DFT results

compound  symmetry  system  theory  remark  result
amorphous HfO2 surface with OH at an areal density of 6.7 nm⁻²  -  surface Hf atom (bonded to 6 O, and to O of the adsorbate; 3.0 Å below the adsorbate-free surface's top heavy atom) beside intact adsorbed SiMe3(OH), adsorbate coverage of 0.84 per nm²  r2SCAN on r2SCAN+rVV10 geometries  one small patch, and a learned potential made the glass  Bader charge of Hf (ground state) 2.68 e; Bader charge of Hf (with the core hole, counting its charge) 2.83 e
alpha-quartz SiO2  P3221  sulfur-hafnium pair (S_O–Hf_Si), charge -1, spin 1/2, about C1 symmetry, nucleus: Hf with 3 O at 1.94 to 1.97 Å and 1 S at 2.42 Å, part of the defect and with the most spin  HSE06  hardly checked against measurements for such a metal; this charge is never the stable one; the orbital term is left out, and may be large; the isotropic part lacks core polarization  isotropic ¹⁷⁷Hf hyperfine coupling a 277 MHz; axial ¹⁷⁷Hf hyperfine coupling b (A∥ = a + 2b) 16.1 MHz